Simulation summary

When the ligand transfer F* + SiBr4 → Br* + SiFBr3, which hands Br to the added Al atom (originally bonded to 5 F) on defective α-AlF₃(011̄2) surface with one AlF₃ added as an ad-unit (cell area 1.92 nm²) is calculated with r2SCAN+rVV10, the r(Br-Al) at the TS, bond formed is 2.40 Å, the r(Si-F) at the TS, bond formed is 1.81 Å, the silicon-bromine distance in the transition-state geometry, for the bond that breaks is 2.63 Å, the fluorine-aluminum distance in the transition-state geometry, for the bond that breaks is 1.83 Å and the lower bound on the magnitude of the transition-state imaginary frequency is 28 cm⁻¹.